Computed values

Task: estimate the r²SCAN+rVV10 result for the Sb (01-15)/ZnSnO3 (11-20) interface.
Answer: shortest distance across 2.06 Å and interface dipole -1.43 eV

Task: estimate the r2SCAN result for amorphous Ca0.5Ti0.5O1.09N0.27 on 4H-SiC (remark: a learned potential made the glass).
Answer: insulator density 3.153 g/cm³ and insulator's optical permittivity 4.083